r²SCAN+rVV10 run on CuBr₃ in #2 finished: wavelength (dip in reflectance) = 540 nm, reflectance (dip in reflectance) = 29 %
r²SCAN+rVV10 shifted to the HSE06 gap run on C12H6F6N2O in C2/c finished: onset of direct absorption at 1 per μm = 4.62 eV, calculated onset above band gap = 0.03 eV, onset of direct absorption at 10 per μm = 5.01 eV, direct absorption at 589 nm = 0.00 per μm, efficiency of an ideal solar cell 0.5 μm thick by direct absorption = 0.0 %
r2SCAN run on AlPt₂La in #194 finished: electrons per atom (filled shells, Al 3p) = 2.1, band centre from the Fermi level (filled shells, Al 3p) = -3.65 eV
r2SCAN run on BaSrGa2 in P4/mmm finished: resistivity times mean free path along worst axis = 38.6 ×10⁻¹⁶ Ω m²
r2SCAN run on PdCaAs in #109 finished: states at the Fermi level per eV per atom of its element (Ca 3d) = 0.15, states at the Fermi level per eV per atom of its element (Pd 4d) = 0.27, states at the Fermi level per eV per atom of its element (As 4s) = 0.019, states at the Fermi level per eV per atom of its element (As 4p) = 0.44
r2SCAN run on PbSr₆O₈ in #225 finished: calculated least direct gap with spin-orbit coupling = 2.19 eV
HSE06 run on CuCaTeF in #129 finished: calculated band gap = 2.74 eV
r²SCAN+rVV10 run on C₂₂H₄₂N₄NiO₆ in #2 finished: nearest neighbours (H–O) = 1.01 Å, nearest neighbours (N–H) = 1.02 Å, nearest neighbours (H–C) = 1.09 Å, nearest neighbours (C–O) = 1.26 Å, nearest neighbours (N–Ni) = 2.07 Å